formula  system  functional  remark  result
the aqueous cleavage of the Si-N bond of Si(NHSiH3)(OH)2-NHSiH3 (a cluster model of silicon nitride) by H2PO4⁻  3 further explicit waters, etchant at 1 mol/L, associative path  ωB97M-V/C-PCM//B3LYP-D4  this method missed its lab check; ωB97M-V's Si-N barriers are far below those from measured etch rates  Gibbs energy of activation at 25 °C taken as the largest increase from the reactants or any preceding minimum 57.7 kJ/mol; log10(k_Eyring/s⁻¹) per bond at 25 °C with 1 mol/L etchant 2.7
CuAu-type In0.5Ga0.5As  interstitial Pt (Pt_i) diffusion, an ordered alloy, path: the lowest for long-range travel, charge 0  DFT-r2SCAN  not checked against measurements  activation energy for migration 0.68 eV
w-aluminum nitride  Hf-vacancy pair (Hf_Al–Va_N), total spin moment of 2 μB in the 0 charge state and 1 μB in the -1 charge state  HISS  such barriers missed their lab check, and real ones can be far lower  Marcus barrier for electron capture in charge state 0 0.35 eV
Cr segregated at the Σ9 (221)[1-10] symmetric tilt grain boundary in bcc Mo  solute concentration at the boundary of 1 atom/0.89 nm²  DFT-r2SCAN  not checked against measurements  ΔE_seg,FS from substitutional bulk Mo, minimum-energy site on either fracture surface, negative if bound -0.78 eV